Computed values

r2SCAN+rVV10 gives the reaction O-MoCl4* + BH3 → O-MoHCl3* + BH2Cl (ligand swap with a co-reactant; following O-H* + MoCl5 → O-MoCl4* + HCl; the grafted Mo is bonded to one O of the surface) on SiO₂(101) surface (α-cristobalite) bearing 4.9 OH/nm² as single silanols (1.63 nm² surface cell) (remark: not checked against measurements) an activation barrier from the adsorbed state of 0.69 eV, a saddle-point energy relative to the separated reactants of -0.34 eV, a backward barrier from the adsorbed products of 0.47 eV and an overall energy barrier including desorption (largest rise from any state to a later one) of 1.01 eV.
LAK on r2SCAN geometries predicts that an O atom (bonded to 1 Ga and 3 Zn; 3.26 Å from the defect) at an O vacancy holding one H (charge -1; as H on metal; the missing O was bonded to 3 In and 1 Zn; nearest metals In at 2.1 Å, Zn at 2.3 Å, In at 2.5 Å, In at 2.8 Å and Ga at 3.0 Å) in InGaZnO₄ in the amorphous state (remark: such values missed their lab check; a learned potential made the glass; it may ionize in a larger cell; metals trap two of the electrons, and in HSE06 such forms are almost never as stable as charge +1; includes a lasting rearrangement of the glass) has an oxygen-17 quadrupolar coupling C_Q of 3.00 MHz.
r2SCAN predicts that interstitial P diffusion in Ru (space group P6₃/mmc) (highest saddle point on the [001] migration path, P adjacent to 3 Ru) has a d_min(P-Ru) of 2.02 angstrom, a separation of the phosphorus atom from the closest ideal P-neighboring ruthenium lattice site of 1.56 angstrom and a P jump distance of 2.13 angstrom.
harmonic transition-state theory on rev-vdW-DF2 gives the reaction Ru(acac)(CO)* → Ru(acac)* + CO* on Al-terminated RuAl(100) (acac: acetylacetonate) (remark: this method missed its lab check on barriers; the saddle has no imaginary mode on a rigid slab; the barrier may be too low, as DFT didn't follow the whole path) a log10(kf/s⁻¹) at 200 °C of -11.8, a log10(kf/s⁻¹) at 300 °C of -7.6, a log10(kf/s⁻¹) at 400 °C of -4.6 and a log10(k_rev/s⁻¹) at 300 °C, per site at unit coverages of 3.4.
LAK on r2SCAN geometries predicts that an O atom (bonded to 2 In and 1 Ga; 1.87 Å from the defect) at interstitial H (charge +1; as a hydroxyl; nearest metals In at 2.3 Å, In at 2.6 Å, Zn at 2.6 Å, In at 2.6 Å and In at 2.8 Å) in amorphous In-Ga-Zn oxide (In:Ga:Zn = 4:1:1) (remark: such values missed their lab check; a learned potential made the glass) has an oxygen-17 quadrupolar coupling C_Q of 4.03 MHz.
TASK gives a Ga dangling bond (backed by three N) near the interface of Al2SiO5 on GaN(0001) (0.8 Å into the GaN from interface 1, the Ga face, (0001), of GaN against Al2SiO5) (remark: one site in one model; shallow levels aren't counted) a lowest-energy charge state with the Fermi level at the GaN valence band edge of 1 e and a q (EF at GaN CBM) of 0.00 e.
HSE06 ΔSCF on r2SCAN+rVV10 geometries predicts that a surface Al atom (bonded to 5 O; 1.4 Å below the adsorbate-free surface's top heavy atom) beside the adsorbed product of the step O-H* + WF6 → O-WF5* + HF on hydroxylated (0001) surface of α-Al₂O₃ with a bridging OH density of 15.3 nm⁻² (0.73 nm⁻² coverage) (remark: its lab check passed, but had no case like this; the product may have lower forms) has an EB(Al 2p3/2) − EB(substrate Al 2p3/2) of 0.41 eV.
ωB97X-D3(BJ) predicts that gaseous RuCl2(OH)⁺ (triplet, cation of: dichloro(hydroxo)ruthenium) has an E_ZPE of 0.449 eV, a lowest harmonic wavenumber ν̃_min of 82 cm⁻¹ and a highest harmonic frequency of 3698 cm⁻¹.